DFT results

Br on the O site (next to 1 Fe) in orthorhombic K2NaFeO3 (Cmme, orthorhombic) (1-in-12 replacement) was studied in r2SCAN, where its calculated max. energy gap near EF equals 1.531 eV and its calculated E_LUMO − E_HOMO equals 1.531 eV.
Within r2SCAN, orthorhombic TaAlCo2Cu2 (Imm2, orthorhombic) is found to have a calculated bandgap energy of 0.0 eV.
The (110) facet of tetragonal Y2ZrAs3 (I4/mmm, tetragonal) (t_film = 11.2 Å) was studied in LDA, where its electron work function equals 3.9 eV.
The (110) facet of tetragonal NiAl4 (I4/mmm, tetragonal) (t_film = 3.9 Å) was studied in r2SCAN, where its surface formation energy equals 1.5 J m-2.
Mg on the In site in orthorhombic In2MnTeO8 (Cmmm, orthorhombic) (1-in-4 replacement) was studied in PBEsol, where its calculated E_LUMO − E_HOMO equals 0.000 eV.
Within PBEsol+DMFT, hexagonal La3NiIr2Zn3 (P-62m, hexagonal) is found to have a largest screened d-shell local moment in the paramagnetic phase of 0.032 μB, a largest instantaneous d-shell magnetic moment of 0.914 μB and a quasiparticle mass enhancement 1/Z of 1.035.
Hf on the In site (site 1 of 2) in InSb-IV (Cmcm, orthorhombic) (1-in-12 replacement) was studied in PBEsol, where its DOS within ~0.4 eV of EF equals 0.385 states/eV per atom.
Within PET-OMat-S (machine-learned potential), tetragonal Mn2Co3Ni3 (P4mm, tetragonal) is found to have a Voigt–Reuss–Hill shear modulus of 83.87 GPa, a VRH Young's modulus of 200.9 GPa, an elastic tensor component C11 of 175.3 GPa, an elastic tensor component C12 of 91.53 GPa, an elastic tensor component C13 of 76.64 GPa and an elastic tensor component C33 of 160.6 GPa.
orthorhombic IrIn2O6 (Pnnm, orthorhombic) was studied in r2SCAN, where its mean atomic volume equals 13 Å3/atom.
Within PBEsol, Ga on the In site in tetragonal Cu2InMnSe4 (I-42m, tetragonal) (1-in-4 replacement) is found to have a length of lattice vector a of 5.633 angstrom, a lattice constant c of 11.18 angstrom, a ⟨d⟩ from the doped site to its 4 NNs of 2.444 angstrom and a lattice volume change on a per-atom basis of -1.362 %.
Within HISS, the (11-20) facet of rhombohedral AuSn2Sb (R-3m, rhombohedral) (t_film = 8.4 Å) is found to have a calculated bandgap energy of 0.0 eV.
Within r2SCAN, Cs substituting for K in a sheet of KOsOCl4 (1 in 4) is found to have a DOS within ~0.4 eV of EF of 0.471 states/eV per atom, a spin polarisation of the electronic states near the Fermi level of -42.62 % and a maximum local spin moment of 0.299 μB.
Al on the Ge site in hexagonal Nb4GeC2Sb (P-6m2, hexagonal) (1-in-4 replacement) was studied in PBEsol, where its DOS within ~0.4 eV of EF equals 0.474 states/eV per atom.
Within PET-OMat-S+D3(BJ) (machine-learned potential), Sb2SSe2 (R3m) is found to have a formation energy of -0.3 eV/atom.
Within PBEsol, the (110) facet of tetragonal MoRuAl (I4mm, tetragonal) (t_film = 6.2 Å) is found to have a DOS within ~0.2 eV of EF of 0.644 states/eV per atom.
Within r²SCAN+D4, the neutral Se self-interstitial in triclinic ZnInGaSe3Te (P1, triclinic) (35-atom supercell, elemental reference states) (remark: doubtful: it includes the strain energy of another functional's geometry) is found to have a formation energy E_f of 1.2 eV.
tetragonal GdFeSi (P4/nmm, tetragonal) was studied in PBEsol, where its DOS within ~0.4 eV of EF equals 0.925 states/eV per atom, its spin polarisation of the electronic states near the Fermi level equals -5.12 % and its maximum local spin moment equals 7.061 μB.
trigonal La2YO3 (P-3m1, trigonal) was studied in r2SCAN, where its length of lattice vector a equals 3.510 angstrom and its lattice constant c equals 8.961 angstrom.
Within BEEF-vdW, triclinic CuAg3Ge2S6 (P1, triclinic) (remark: doubtful: it includes the strain energy of another functional's geometry) is found to have an excess enthalpy over a mechanical mixture of Imm2 Cu2GeS3 and Imm2 Ag2GeS3 of 6.733 meV atom⁻¹.
Within r2SCAN, monoclinic Sc2BiSe (C2/m, monoclinic) is found to have a DOS within ~0.4 eV of EF of 0.504 states/eV per atom, a Voigt–Reuss–Hill shear modulus of 44.88 GPa, a VRH Young's modulus of 111.8 GPa, a VRH Poisson's ratio of 0.245, a polycrystalline longitudinal sound velocity of 4.469 km/s and an aggregate shear-wave velocity VS of 2.596 km/s.
Within PBEsol0, S on the Br site in monoclinic Ba2HgO2Br2 (C2/m, monoclinic) (1-in-8 replacement) (remark: doubtful) is found to have a calculated max. energy gap near EF of 2.546 eV.
Within LDA, thortveitite (Sc2Si2O7) (C2/m) is found to have a calculated max. energy gap near EF of 4.250 eV and a calculated E_LUMO − E_HOMO of 4.250 eV.
Within MS0, the (11-20) facet of hexagonal ZrFeSb (P63mc, hexagonal) (t_film = 8.6 Å) (remark: doubtful: it includes the strain energy of another functional's geometry) is found to have a surface formation energy of 1.4 J m-2.
Within SCAN+rVV10, tetragonal SmAu2Si2 (I4/mmm, tetragonal) is found to have a net spin moment of 1.1 μ_B/atom.
Ca substituting for Sr (6-fold site) in Sr3SiO5 (P4/ncc) (1 in 12) was studied in HSE06, where its substitutional energy equals -0.2 eV.
Within r²SCAN-L, Ge5Si9C2 (Pmm2) is found to have a DOS within ~0.4 eV of EF of 0.033 states/eV per atom.
Within LAK, orthorhombic Ag2In4AsPTe4 (C222, orthorhombic) is found to have a hole effective mass mh* harmonically averaged over directions of 0.155 m0.
Within PBEsol, a neutral interstitial H atom in tetragonal YTi2Rh2 (I4/mmm, tetragonal) (25-atom supercell, elemental reference states) is found to have a formation energy E_f of -0.3 eV.
Within SevenNet-0 (machine-learned potential), CaCu2Al2 (I4/mmm) is found to have a mean atomic volume of 18 Å3/atom.
orthorhombic Cs3KRb2S6 (Imm2, orthorhombic) was studied in optB88-vdW (remark: doubtful), where its hole effective mass mh* harmonically averaged over directions equals 2.982 m0.
Sr3NbTi2O9 (P-3m1) was studied in HSE12s, where its DOS within ~0.4 eV of EF equals 0.176 states/eV per atom.
A neutral P-on-As antisite in trigonal CaMg2PAs (P3m1, trigonal) (45-atom supercell, elemental reference states) was studied in r²SCAN+D4 (remark: doubtful: it includes the strain energy of another functional's geometry), where its formation energy E_f equals 0.0 eV.